Sc5Pd6Zn (space group Immm) / r2SCAN meta-GGA / electrons per atom (filled shells, Sc 3d) 1.8 / band centre from the Fermi level (filled shells, Sc 3d) -2.54 eV / electrons per atom (filled shells, Pd 4d) 9.3 / band centre from the Fermi level (filled shells, Pd 4d) -3.67 eV / electrons per atom (filled shells, Zn 3d) 10 / band centre from the Fermi level (filled shells, Zn 3d) -7.26 eV
C12H5N5O2S6 (space group P-1) / r2SCAN+rVV10 / electrons per atom (filled shells, C 2p) 2.5 / band centre from the valence band top (filled shells, C 2p) -6.38 eV / electrons per atom (filled shells, H 1s) 0.6 / band centre from the valence band top (filled shells, H 1s) -7.77 eV / electrons per atom (filled shells, O 2p) 4.4 / band centre from the valence band top (filled shells, O 2p) -4.87 eV
Y2CoIr4Si3 (space group P-4m2) / r2SCAN meta-GGA / electrons per atom (filled shells, Y 4d) 2.1 / band centre from the Fermi level (filled shells, Y 4d) -3.01 eV / electrons per atom (filled shells, Co 3d) 7.6 / band centre from the Fermi level (filled shells, Co 3d) -3.22 eV / electrons per atom (filled shells, Ir 5d) 8.1 / band centre from the Fermi level (filled shells, Ir 5d) -3.52 eV
La3NbN4 (space group Pmn21) / r2SCAN meta-GGA / electrons per atom (filled shells, La 5d) 1.6 / band centre from the Fermi level (filled shells, La 5d) -3.31 eV / electrons per atom (filled shells, La 4f) 0.2 / band centre from the Fermi level (filled shells, La 4f) -2.76 eV / electrons per atom (filled shells, Nb 4d) 3.0 / band centre from the Fermi level (filled shells, Nb 4d) -4.74 eV
NbV5Mo4 (space group P4/mmm) / r2SCAN meta-GGA / electrons per atom (filled shells, Nb 4d) 4.4 / band centre from the Fermi level (filled shells, Nb 4d) -1.84 eV / electrons per atom (filled shells, V 3d) 3.9 / band centre from the Fermi level (filled shells, V 3d) -1.53 eV / electrons per atom (filled shells, Mo 4d) 5.4 / band centre from the Fermi level (filled shells, Mo 4d) -2.12 eV
SnS (space group R3m) / r2SCAN+rVV10 / electrons per atom (filled shells, Sn 5s) 1.9 / band centre from the valence band top (filled shells, Sn 5s) -6.15 eV / electrons per atom (filled shells, Sn 5p) 1.7 / electrons per atom (filled shells, S 3p) 4.6 / band centre from the valence band top (filled shells, S 3p) -3.92 eV
K6IBr3Cl2 (space group C2/m) / r2SCAN+rVV10 / electrons per atom (filled shells, K 3p) 6.0 / band centre from the valence band top (filled shells, K 3p) -11.77 eV / electrons per atom (filled shells, I 5p) 5.7 / band centre from the valence band top (filled shells, I 5p) -0.33 eV / electrons per atom (filled shells, Br 4p) 5.8 / band centre from the valence band top (filled shells, Br 4p) -0.80 eV
Ta2NbSe2S4 (space group P3m1) / r2SCAN+rVV10 / electrons per atom (filled shells, Ta 5d) 3.8 / electrons per atom (filled shells, Nb 4d) 4.1 / band centre from the Fermi level (filled shells, Nb 4d) -2.82 eV / electrons per atom (filled shells, Se 4p) 4.3 / band centre from the Fermi level (filled shells, Se 4p) -2.85 eV / electrons per atom (filled shells, S 3p) 4.4
C24H30Cl2N2O6 (space group P-1) / r2SCAN+rVV10 / electrons per atom (filled shells, C 2p) 2.7 / band centre from the valence band top (filled shells, C 2p) -4.17 eV / electrons per atom (filled shells, H 1s) 0.7 / band centre from the valence band top (filled shells, H 1s) -4.84 eV / electrons per atom (filled shells, O 2p) 4.7 / band centre from the valence band top (filled shells, O 2p) -3.01 eV
BaZnCl4 (space group Pnna) / r2SCAN+rVV10 / electrons per atom (filled shells, Ba 5p) 6.0 / band centre from the valence band top (filled shells, Ba 5p) -10.48 eV / electrons per atom (filled shells, Zn 3d) 10 / band centre from the valence band top (filled shells, Zn 3d) -4.72 eV / electrons per atom (filled shells, Cl 3p) 5.7 / band centre from the valence band top (filled shells, Cl 3p) -1.20 eV
C4H5ErN2O7S (space group P21/c) / r2SCAN+rVV10 / electrons per atom (filled shells, Er 5d) 1.2 / band centre from the valence band top (filled shells, Er 5d) -4.56 eV / electrons per atom (filled shells, C 2p) 2.4 / band centre from the valence band top (filled shells, C 2p) -5.55 eV / electrons per atom (filled shells, O 2p) 4.8 / band centre from the valence band top (filled shells, O 2p) -3.79 eV
CuPdTe3 (space group P21/m) / r2SCAN+rVV10 / electrons per atom (filled shells, Te 5p) 4.2 / band centre from the Fermi level (filled shells, Te 5p) -3.36 eV
BaPdAl (space group P4/nmm) / r2SCAN+rVV10 / electrons per atom (filled shells, Ba 5p) 6.0 / band centre from the Fermi level (filled shells, Ba 5p) -14.07 eV / electrons per atom (filled shells, Pd 4d) 9.4 / band centre from the Fermi level (filled shells, Pd 4d) -3.56 eV / electrons per atom (filled shells, Al 3p) 2.2 / band centre from the Fermi level (filled shells, Al 3p) -3.08 eV
BaLa2Mn2O7 (space group I4/mmm) / r2SCAN+U / electrons per atom (filled shells, Ba 5p) 5.9 / band centre from the Fermi level (filled shells, Ba 5p) -12.22 eV / electrons per atom (filled shells, La 5d) 1.2 / band centre from the Fermi level (filled shells, La 5d) -4.24 eV / electrons per atom (filled shells, La 4f) 0.2 / band centre from the Fermi level (filled shells, La 4f) -3.43 eV
Ho4O4(BO3)Cl (space group P21/c) / r2SCAN meta-GGA / electrons per atom (filled shells, Ho 5d) 1.2 / band centre from the valence band top (filled shells, Ho 5d) -2.32 eV / electrons per atom (filled shells, B 2p) 1.0 / band centre from the valence band top (filled shells, B 2p) -4.65 eV / electrons per atom (filled shells, O 2p) 4.9 / band centre from the valence band top (filled shells, O 2p) -1.95 eV
La2MgNi4Ga3 (space group P-4m2) / r2SCAN meta-GGA / electrons per atom (filled shells, Ga 4s) 1.3 / band centre from the Fermi level (filled shells, Ga 4s) -6.68 eV / electrons per atom (filled shells, Ga 4p) 2.5 / band centre from the Fermi level (filled shells, Ga 4p) -2.61 eV